crystal & symmetry & case & theory & remark & RPBE energy barrier for H2 dissociation from the molecularly adsorbed state [eV] & RPBE transition-state energy for H2 dissociation [eV] & DFT-RPBE energy of side-by-side H2 dissociation products [eV] \\
\hline
Rh4Zn3As & P4/mmm & (100) surface & RPBE & on the Rh2ZnAs side of (100), next to Rh & 0.08 & -0.16 & -0.32 \\